Simulation summary

Lu2AgGa (space group Fm-3m), (110) surface; DFT (r2SCAN); work function Φ: 3.79 eV